{"formula": "amorphous InGaZnO4 (cooled at 270 K/ps)", "case": "In atom (bonded to 6 O; to 5 O without the defect; 3.74 Å from the defect) at interstitial H (charge -1; as H on metal; nearest metals Zn at 1.6 Å, In at 1.9 Å, Zn at 2.9 Å, In at 3.1 Å and Ga at 3.2 Å)", "xc": "HSE06 on r2SCAN geometries", "remark": "such values missed their lab check, which had only other elements; a learned potential made the glass; usually not the lowest form at this charge", "quadrupole coupling C_Q of ¹¹⁵In [MHz]": -302}